Simulation summary

Crystal, Space group, Case, Functional, Theoretical band gap [eV]
B2 MnRh, -, +2.4% biaxial strain parallel to (110), r²SCAN+rVV10, 0.0
FeCoS₂, #115, -, LAK, 0.0